Compound, Space group, Functional, Mean distance from Ni to its 3 nearest neighbours [Å], Mean distance from Pt to its 3 nearest neighbours [Å]
La₂NiPtSi₂, Pc, r²SCAN, 2.342, 2.486